Calculated properties

optB88-vdW//rev-vdW-DF2 predicts that the step SiCl* + H* → HCl* + Si* on the (111) facet of Cu (remark: not checked against measurements) has a reaction energy with each species adsorbed separately of 1.33 eV. transition-state theory with Eckart tunneling on ωB97M-V//ωB97X-D3(BJ) predicts that the abstraction reaction Al(C2H5)3 + OH → Al(C2H4)(C2H5)2 + H2O in the gas phase (remark: in ωB97M-V at 300 °C it's limited by collisions, so only an upper bound; overstated, as the saddle lies below the reactants; the pair may be trapped as a complex) has a log10 rate constant (cm3 molecule-1 s-1, 100 °C, high-P limit) of -9.2, a log10 rate constant (cm3 molecule-1 s-1, 200 °C, high-P limit) of -9.2, a log10 rate constant (cm3 molecule-1 s-1, 300 °C, high-P limit) of -9.1 and a log10 rate constant (cm3 molecule-1 s-1, 400 °C, high-P limit) of -9.1. DFT-r2SCAN gives gold in Fm-3m, cubic (under (111)[-1-12] shear, all other stress components relaxed) a bond length d of the most stretched Au–Au pair at a shear strain of 0% of 2.917 Å, a bond length d of the most stretched Au–Au pair at a shear strain of 1.4% of 2.926 Å, a bond length d of the most stretched Au–Au pair at a shear strain of 3.5% of 2.941 Å and a bond length d of the most stretched Au–Au pair at a shear strain of 7% of 2.979 Å. DFT-HSE06 predicts that C on O's site next to interstitial H in α-quartz SiO2 in P3221 (net spin 1 μB at charge 0 and 0 μB at charge -1) has a configuration-coordinate difference ΔQ between the q = 0 and q = -1 equilibrium geometries of 1.67 amu^½ Å and a maximum atomic displacement between charge states 0 and -1 of 0.14 Å.